Simulation summary

According to rMS-RPBEl, a substitutional lutetium impurity at the lanthanum site (Lu_La) (8-fold site) in LaTaN2O (space group No. 26) (1/8 substitution) (remark: doubtful: it includes the strain energy of another functional's geometry) has a substitution energy of 0.66 eV.
According to WC, the (100) Sr2Pd2Ag surface (space group No. 127) (film thickness 7.4 Å) has an E_vac − EF of 1.72 eV.